[HSE06 with spin-orbit coupling where it matters, over all directions] dolomite-type SrSn(BO3)2 (R-3): electron effective mass = 0.66 m0
[r2SCAN meta-GGA] Au5Mg2 (C2/c): G = 27 GPa, modulus of elasticity in tension = 76 GPa
[r2SCAN meta-GGA] SrMg(CO3)2 (R-3c): area-averaged γ of the equilibrium crystal shape (ECS) = 0.53 J/m2, largest {hkl} Wulff area fraction = 80 %, flatness of the equilibrium crystal shape = 1.303, elongation of the equilibrium crystal shape = 1, degree of sphericity of the equilibrium crystal habit = 0.86, formation energy at a particle size of 5 nm = -2.274 eV per atom
[DFT (PBEsol)] MoTe (P63/m), (21-30) surface: electron work function = 4.89 eV
[r2SCAN meta-GGA] Cu3Er3Sb4 (I-43d): formation enthalpy = -0.81 eV per atom
[r2SCAN meta-GGA] GaMg6Sn2 (P-62m), (10-11) surface plane: surface energy γ = 0.71 J/m2
[r²SCAN+rVV10] CsGaP (Immm): average volume per atom = 32.2 A^3/atom
[r²SCANh] In7Ga24AlN32 (P-43m): magnetic moment = 0.00 Bohr magnetons per atom
[r²SCAN+U] FeSiO3 (C2/c), (110) surface (remark: with the H2O split): E_ads(H2O) on a metal or metalloid ion = -1.10 eV, adsorption energy difference (CO minus H2O) at a metal or metalloid cation site = 0.55 eV
[r²SCAN+U] F3FeNa2O4S (P2_1/m): max. atomic moment = 4.03 Bohr magnetons, spontaneous magnetization = 0.00 T, energy by which FM order is favored over the best competing order = -38 meV per magnetic atom
[r2SCAN meta-GGA] N4Zr5 (I4/m): mass per unit volume = 7.02 g/cm³, cohesion energy = 7.05 eV per atom, density of states at the Fermi level = 0.514 per eV per atom
[r2SCAN meta-GGA] FePt2Ta (I4/mmm), (111) surface plane: electron work function = 4.66 eV
[the study of a defect in HSE06 (with r²SCAN's lattice and size correction)] MgS (F-43m), substitutional Ag impurity at the Mg site: donor level below the CBM (HSE06) = 3.99 eV, HSE06 defect acceptor level above the VBM = 1.38 eV, deepest defect energy level above the VBM or below the CBM, whichever is closer (DFT-HSE06) = 1.38 eV
[r2SCAN meta-GGA] Cu3La4Pt (Pmm2) (remark: the magnetic order is undecided): magnetic moment = 0.03 Bohr magnetons per atom
[r²SCAN+rVV10 with the RPA's correction] calcite-type AlBO3, neutral Al-site vacancy: Al vacancy formation energy with RPA correction = 15.24 eV
[RPBE] InNiPr (P-62m), (11-21) surface plane (remark: on the PrNi side of (11−21), next to Ni and Pr): E_ads(dissociated H2S, adjacent fragments, RPBE) = -1.76 eV